First-principles data

3C-carborundum (F-43m), Ni-on-Si substitution, 3C polytype, charge -1, spin 3/2, about Td symmetry by DD-PBE0 on HSE06 geometries => net spin on all the C atoms 1.18 electrons, net spin on all the Ni atoms 1.60 electrons, net spin on all the Si atoms 0.23 electrons